Computed values

formula & case & theory & remark & result \\
\hline
bare Ru(0001) & reaction [C6H15O3Si]* + Ru(tmm)(CO)3 → [C6H15O3Si]Ru(tmm)(CO)2* + CO (Ru(tmm)(CO)3 = tricarbonyl(trimethylenemethane)ruthenium) at a full inhibitor layer of trimethoxy(propyl)silane (bound by Si(nPr)(OMe)3 → SiC6H15O3* + ½ H2; 1.9 per nm²), 1.57 nm² cell & rev-vdW-DF2//r²SCAN+rVV10 & not checked against measurements; the separated products may be too high & reaction energy (from the separated reactants to the separated products) 1.25 eV \\
HI(a) → H(a) + I(a) on the (110) face of molybdenum precovered with iodine at 6.2 atoms/nm² & supercell area of 1.12 nm² & r²SCAN+rVV10//rev-vdW-DF2 & not checked against measurements & reaction energy (each species adsorbed separately) -2.33 eV \\